formula; case; theory; remark; result
the aqueous cleavage of the Si-N bond of Si(NH2)2-NH in the ring Si(NH2)2NH(SiH2NH)3 (a cluster model of silicon nitride) by water; 3 further explicit waters, in pure water, associative path; r2SCAN-D4/SMD//B3LYP-D4; "this method missed its lab check; ωB97M-V's Si-N barriers are far below those from measured etch rates"; "activation free energy at 25 °C (largest rise from the reactants or any earlier minimum) 73.6 kJ/mol; common logarithm of the transition-state theory (TST) rate per bond per second in pure water at 25 °C -0.1"
cleavage of the Si–N bond of the silicon nitride cluster model SiF3-NHSiH3 by H2SO4 in aqueous solution; 3 further explicit waters, etchant at 1 mol/L, its parts already together, associative path; ωB97M-V/SMD//B3LYP-D4; "this method missed its lab check; counts from a minimum that may not be reached; rough, as its top isn't a saddle; ωB97M-V's Si-N barriers are far below those from measured etch rates"; "ΔG‡ at 25 °C (maximum rise in G from the reactants or any prior on- or off-path minimum) 57.4 kJ/mol; decadic logarithm of the Eyring–Polanyi rate per bond in s⁻¹ at 25 °C with the pre-formed etchant complex at 1 mol dm⁻³ 2.7"